Calculated properties

a mean-field microkinetic model on r2SCAN+rVV10//rev-vdW-DF2 (worse than guessing on published processes) predicts that thermal atomic layer deposition of Rh on Rh(100) using [RhCl(PF₃)₂]2 and Si₂H₆ (doses: 10 Pa for 2 s then 100 Pa for 10 s, with 5 s purges) (remark: this model missed its lab check; some by-products' volatility is assumed; unlimited, CVD-like growth from an endless supply of gas, with solid RhSi favoured; growth counts as unlimited only by its amount, and may be saturated) has a net Rh gain per ALD cycle at a substrate temperature of 100 °C of 34 atoms/nm².